Simulation summary

We ran transition-state theory on rev-vdW-DF2//r²SCAN+rVV10 on the etch step (*Ge)2(*GeH)GeH + NF2(g) → (*Ge)2(*GeH)Ge• + NHF2(g) (NF2• taking H) on H/Ge(100)-(2×1) with H-Ge-Ge-H dimers (simulation cell of 1.28 nm²) (remark: r2SCAN+rVV10 missed its lab check on barriers; semilocal DFT tends to lower or remove radicals' barriers) and found that its log10 of the rate of crossing the barrier in s⁻¹ (from the gas at 1 Torr, per free site, 25 °C) is 2.6, its log10 of the rate of crossing the barrier in s⁻¹ (from the gas at 1 Torr, per free site, 250 °C) is 2.6, its log10 of the rate of crossing the barrier in s⁻¹ (from the gas at 1 Torr, per free site, 600 °C) is 2.8 and its log10 of the rate constant of crossing the barrier in s⁻¹ (from the adsorbed state, 25 °C) is 10.8.
When the etch step (*Si)3SiBr + HCl(g) → (*Si)2SiBrCl + *SiH (HCl breaking the Si-Si back bond) on Si(111) surface with each topmost Si atom bonded to one Br atom (simulation cell of 1.15 nm²) is calculated with transition-state theory on RPBE//r²SCAN+rVV10 (remark: r2SCAN+rVV10 missed its lab check on barriers), the log10 of the rate of crossing the barrier in s⁻¹ (from the gas at 1 Torr, per free site, 25 °C) is -69.7, the log10 of the rate of crossing the barrier in s⁻¹ (from the gas at 1 Torr, per free site, 250 °C) is -38.9 and the log10 of the rate of crossing the barrier in s⁻¹ (from the gas at 1 Torr, per free site, 600 °C) is -22.4.
We ran transition-state theory on rev-vdW-DF2//r²SCAN+rVV10 on the etch step (*N)2(*NH)TiF + HF(g) → (*N)2TiF2···*NH2 (HF adding across the Ti-N back bond (to *NH); Ti in place of the reacting Si atom) on (0001)-oriented β-Si$_{3}$N$_{4}$ covered by NH$_{2}$ and NH species at respective areal densities of 6.0 and 6.0 per nm² (simulation cell of 1.50 nm²) (remark: r2SCAN+rVV10 missed its lab check on barriers) and found that its log10 of the rate of crossing the barrier in s⁻¹ (from the gas at 1 Torr, per free site, 250 °C) is 2.2, its log10 of the rate of crossing the barrier in s⁻¹ (from the gas at 1 Torr, per free site, 600 °C) is 2.5, its log10 of the rate constant of crossing the barrier in s⁻¹ (from the adsorbed state, 25 °C) is 0.5, its log10 of the rate constant of crossing the barrier in s⁻¹ (from the adsorbed state, 250 °C) is 5.7 and its log10 of the rate constant of crossing the barrier in s⁻¹ (from the adsorbed state, 600 °C) is 8.6.
We ran transition-state theory on HSE06-D3(BJ)//r²SCAN+rVV10 on the ligand transfer F* + BI3 → I* + BFI2, which hands I to a top Si atom (originally bonded to 3 O and 1 F) on α-cristobalite SiO$_{2}$(101) with an F coverage of 4.9 nm⁻² (surface area of 1.63 nm² per cell) (remark: r2SCAN+rVV10 missed its lab check on barriers) and found that its log10 of the rate of crossing the barrier in s⁻¹ (from the gas at 1 Torr, per free site, 150 °C) is -11.4, its log10 of the rate of crossing the barrier in s⁻¹ (from the gas at 1 Torr, per free site, 250 °C) is -9.2, its log10 of the rate of crossing the barrier in s⁻¹ (from the gas at 1 Torr, per free site, 350 °C) is -7.7, its log10 of the rate constant of crossing the barrier in s⁻¹ (from the adsorbed state, 150 °C) is -4.9, its log10 of the rate constant of crossing the barrier in s⁻¹ (from the adsorbed state, 250 °C) is -1.6 and its log10 of the rate constant of crossing the barrier in s⁻¹ (from the adsorbed state, 350 °C) is 0.6.
When the reaction O-H* + WF6 → O-WF5* + HF (first ligand exchange) on Si0.5Ge0.5(100), with OH on each dimer's Si and H on its Ge, on alternate sides of the row (1.22 nm² cell) is calculated with transition-state theory on HSE06-D3(BJ)//r²SCAN+rVV10 (remark: r2SCAN+rVV10 missed its lab check on barriers; one random arrangement of the alloy), the log10 of the rate of crossing the barrier in s⁻¹ (from the gas at 1 Torr, per free site, 100 °C) is -0.7, the log10 of the rate of crossing the barrier in s⁻¹ (from the gas at 1 Torr, per free site, 200 °C) is -0.5, the log10 of the rate of crossing the barrier in s⁻¹ (from the gas at 1 Torr, per free site, 300 °C) is -0.3, the log10 of the rate of crossing the barrier in s⁻¹ (from the gas at 1 Torr, per free site, 400 °C) is -0.1, the log10 of the rate constant of crossing the barrier in s⁻¹ (from the adsorbed state, 100 °C) is 5.3 and the log10 of the rate constant of crossing the barrier in s⁻¹ (from the adsorbed state, 200 °C) is 7.0.